DFT results

- Si2N2O (Cmc21), -2% isotropic strain within the (001) plane: HSE06@PBE calculated smallest direct gap 6.837 eV
- WMo3S5Se3 (Pm), +2% axial strain in the [010] direction: HSE06@PBE calculated smallest direct gap 1.773 eV
- In4Te2SeS (P3m1): optB86b-vdW (remark: doubtful: the gap is so narrow that the bands may be crossed or inverted) calculated smallest direct gap 0.148 eV
- Au2PbS3 (Cc), +1% strain along [010], no Poisson relaxation: HSE06@PBE calculated smallest direct gap 0.805 eV
- PdP2 (C2/c), +1.5% isotropic strain within the (001) plane: DFT (LDA) (remark: doubtful) calculated smallest direct gap 0.701 eV
- WMoS2Te2 (P3m1), biaxially strained by +1.5% in the (0001) plane, cell otherwise fixed: PBE0@PBE calculated smallest direct gap 2.434 eV
- K2NaCl3 (P-3m1), -1.2% isotropic strain within the (0001) plane: DFT-PBE calculated smallest direct gap 5.025 eV
- HfSnS2Se2 (P3m1), -4.5% biaxial strain in the (0001) plane, other dimensions held: DFT-PBEsol (remark: doubtful: the gap is so narrow that the bands may be crossed or inverted) calculated smallest direct gap 0.995 eV
- zinc-blende InP (F-43m), +1% biaxial strain in the (001) plane, other dimensions held: HSE06@PBE calculated smallest direct gap 0.946 eV; vs observed: unstrained InP (F-43m): band gap 1.35 eV (300 K)
- ordered Sn0.5Si0.5O2 (Cc): DFT-r2SCAN calculated smallest direct gap 3.876 eV
- Cd2TeSe (P-4m2), -1.5% biaxial strain in the (001) plane: revPBE calculated smallest direct gap 0.518 eV
- GaAlAsSb (R3m), under +4.5% shear between [1-100] and [11-20]: HSE06@PBE calculated smallest direct gap 0.824 eV